The reaction AlH3(NMe3) → AlH3* + NMe3 (AlH3(NMe3) = trihydrido(trimethylamine)aluminium) at a full inhibitor layer of (dimethylamino)trimethylsilane (bound by SiMe3(NMe2) + H* → SiC3H9* + C2H7N; 2.8 per nm²) on a-SiO2 with a surface OH coverage of 4.1 per nm² (1.45 nm² surface unit cell) was studied in ωB97M-V//r2SCAN+rVV10 (remark: not checked against measurements; one patch of a glass that a learned potential made; the slab has a lower form), where its ΔEr for non-interacting reactants going to non-interacting products equals 0.58 eV.
Within optB88-vdW//r2SCAN+rVV10, bis(cyclopentadienyl)dimethylhafnium adsorbed on a full inhibitor layer of butanethiol (bound by BuSH → C4H9S* + ½ H2; 6.1 per nm²), less one molecule per cell, on bare W(110) (1.48 nm² cell) (remark: not checked against measurements; the reference layer relaxed to a lower form) is found to have a molecular E_ads, negative for exothermic adsorption of -0.78 eV.
Within rev-vdW-DF2//r2SCAN+rVV10, the reaction O-H* + Hf(MeCp)2Me(OMe) → O-Hf(MeCp)2Me* + MeOH (Hf(MeCp)2Me(OMe) = methoxo(methyl)bis(methylcyclopentadienyl)hafnium) on TiN(111) + 1 ML O (next-layer N sites) + 1/3 ML H (on O) (1.62 nm² surface unit cell) (remark: not checked against measurements) is found to have a reaction energy from the separated reactants to the adsorbed products of -0.35 eV, a ΔEr for non-interacting reactants going to non-interacting products of 0.40 eV, an overall reaction energy, separated reactants to separated products (annealed surface) of 0.18 eV and a byproduct desorption energy, E_des of 0.74 eV.
Within ωB97M-V//r2SCAN+rVV10, H2 adsorbed on amorphous HfO2 with 6.7 OH per nm², carrying the product of Mo(C6H6)2 → Mo(C6H6)* + C6H6 (1.19 nm² cell) (remark: not checked against measurements; one patch of a glass that a learned potential made; the precursor's own reaction is doubtful; the reference surface relaxed to a lower form) is found to have a molecular E_ads, negative for exothermic adsorption of -0.09 eV.
The reaction HfCl4 → HfCl3* + Cl* at a full inhibitor layer of CF3COOH (bound by CF3COOH → C2O2F3* + ½ H2; 6.3 per nm²), less one molecule per cell, on clean Ru(0001) (A = 1.57 nm², P = 10 Pa) was studied in transition-state theory on r2SCAN+rVV10 (remark: not checked against measurements; from a constrained structure, not a true saddle; includes a rearrangement of the surface; the inhibitors move aside, over an unknown barrier; the top may be a constrained point on the way into the layer; with estimated vibrations), where its log10 of the pre-exponential factor for the reaction from the adsorbed state in s⁻¹ at 250 °C equals 12.4.